Computed values

According to B1WC, monoclinic GaScInN₃ in Cc (remark: doubtful: it includes the strain energy of another functional's geometry) has an alloy formation enthalpy from the Imm2 parent compounds GaIn₂N₃ and GaSc₂N₃ of -6.784 meV per atom.